Computed values

## rutile TiO2 (space group P42/mnm), In on Ti's site
HSE results
remark: a lower state may be missing; a charge may not be stable; the host's gap is unsure; not checked against measurements
(+1/0) CTL above the VBM: 0.05 eV
(+1/0) CTL below the CBM: 3.35 eV
(0/-1) CTL above the VBM: 0.25 eV
(0/-1) CTL below the CBM: 3.15 eV

## an extra Cu atom in amorphous La2Hf2O7, mean over cells' lowest sites
r²SCAN results
remark: not checked against measurements; a learned potential made the glass
(+2/+1) CTL above the VBM: 1.12 eV
(+1/-1) CTL above the VBM: 3.04 eV

## a-In-Ga-Zn-O (In:Ga:Zn = 1:3:6) containing an O_i defect, at a site where it rests at charge 0 as a peroxide ion, with O bonded to Zn at 2.04 Å, In at 2.27 Å, Zn at 2.34 Å, and O bonded to Zn at 1.99 Å, Zn at 2.12 Å
r²SCAN results
remark: a learned potential made the glass; not checked against measurements, and a related check on crystals missed; one site in one model
(0/-2) CTL above the VBM: 0.49 eV

## diamond (C), interstitial C adjacent to an interstitial H atom, global-minimum configuration found for each charge state
DD-r2SCAN results
(+1/0) CTL above the VBM: 1.07 eV
pressure coefficient of ε(+1/0) − EV: 1 meV/GPa
shift per unit pressure of the (+1/0) trap depth measured from the conduction band edge, EC − ET: 4 meV/GPa

## a-In-Ga-Zn-O (In:Ga:Zn = 3:1:1) containing an O_i defect, at a site where it rests at charge 0 as a peroxide ion, with O bonded to In at 2.16 Å, In at 2.19 Å, and O bonded to In at 2.16 Å, In at 2.19 Å, Zn at 2.48 Å
r²SCAN results
remark: a learned potential made the glass; not checked against measurements, and a related check on crystals missed; one site in one model
(0/-2) CTL above the VBM: 0.48 eV

## 4H-SiC, Si-site Cu, global-minimum configuration found for each charge state
r²SCAN results
remark: not checked against measurements
(-1/-2) CTL above the VBM: 1.71 eV
pressure coefficient of ε(-1/-2) − EV: 5 meV/GPa
shift per unit pressure of the (-1/-2) trap depth measured from the conduction band edge, EC − ET: -3 meV/GPa

## Te-substitutional Mo in freestanding ML 2H-MoTe2
dielectric-dependent range-separated hybrid r2SCAN results
remark: the defect holds the carrier little better than the perfect sheet does; such values missed their lab check
(-1/-2) CTL above the VBM: 2.05 eV
(-1/-2) CTL below the CBM: -0.14 eV
CTL (-1/-2) w.r.t. vacuum: -3.35 eV

## wurtzite GaN (space group P63mc, #186), Ga-site As, global-minimum configuration found for each charge state
DD-r2SCAN results
remark: not checked against measurements
(+2/0) CTL above the VBM: 2.99 eV
pressure coefficient of ε(+2/0) − EV: 17 meV/GPa
shift per unit pressure of the (+2/0) trap depth measured from the conduction band edge, EC − ET: 20 meV/GPa